Computed values

## Sr<sub>2</sub>Zn<sub>3</sub>Ge (space group Fmmm, #69)
r2SCAN results
L* (CIELAB colour): 81
colour parameter a*: -2
b* (CIELAB color): 26
chroma in the CIE L*a*b* colour space: 26

## Pd<sub>4</sub>Sb (space group I4/m, #87)
r2SCAN results
L* (CIELAB colour): 80
colour parameter a*: -1
b* (CIELAB color): 8
chroma in the CIE L*a*b* colour space: 8

## Ag<sub>6</sub>TeS<sub>2</sub> (space group C2/m, #12)
r2SCAN+rVV10 results
L* (CIELAB colour): 64
colour parameter a*: 1
b* (CIELAB color): 4
chroma in the CIE L*a*b* colour space: 4

## HfSn (space group P213)
r2SCAN results
L* (CIELAB colour): 72
colour parameter a*: 2
b* (CIELAB color): 2
chroma in the CIE L*a*b* colour space: 3

## ScMgFe<sub>4</sub> (space group F-43m, #216)
r2SCAN results
L* (CIELAB colour): 77
colour parameter a*: 2
b* (CIELAB color): 2
chroma in the CIE L*a*b* colour space: 3

## InSn (space group P2<sub>1</sub>/m, #11)
r2SCAN results
L* (CIELAB colour): 94
colour parameter a*: 0.00
b* (CIELAB color): -1
chroma in the CIE L*a*b* colour space: 1

## Ba<sub>2</sub>In<sub>7</sub>Sn (space group P-4m2, #115)
r2SCAN results
L* (CIELAB colour): 82
colour parameter a*: 0.00
b* (CIELAB color): -3
chroma in the CIE L*a*b* colour space: 3

## Y<sub>2</sub>Ga<sub>3</sub>Si<sub>2</sub> (space group C2/m, #12)
r2SCAN results
L* (CIELAB colour): 82
colour parameter a*: 0.00
b* (CIELAB color): 0.00
chroma in the CIE L*a*b* colour space: 0.00

## Ta<sub>3</sub>NiRu<sub>2</sub> (space group Cmmm, #65)
r2SCAN results
L* (CIELAB colour): 77
colour parameter a*: 1
b* (CIELAB color): 0.00
chroma in the CIE L*a*b* colour space: 1

## Sc<sub>2</sub>ZrGaO (space group P4/mmm, #123)
r2SCAN results
L* (CIELAB colour): 79
colour parameter a*: 3
b* (CIELAB color): 0.00
chroma in the CIE L*a*b* colour space: 3

## W<sub>2</sub>AlB (space group P6<sub>3</sub>/mmc, #194)
r2SCAN results
L* (CIELAB colour): 72
colour parameter a*: 2
b* (CIELAB color): 3
chroma in the CIE L*a*b* colour space: 4

## Y<sub>2</sub>Al<sub>3</sub>Si (space group Pmm2, #25)
r2SCAN results
L* (CIELAB colour): 79
colour parameter a*: 1
b* (CIELAB color): 6
chroma in the CIE L*a*b* colour space: 6